Calculated properties

We ran r2SCAN+rVV10 on the etch step (*Si)GeI3 → *SiI + GeI2(g) (GeI2 leaving) on Si(111), with one H on each top Si atom (1.15 nm² cell) and found that its Si-I distance at the transition state (a bond that the reaction forms) is 3.02 Å, its Ge-I distance at the transition state (a bond that the reaction breaks) is 2.70 Å and its Ge-Si distance at the transition state (a bond that the reaction breaks) is 2.75 Å.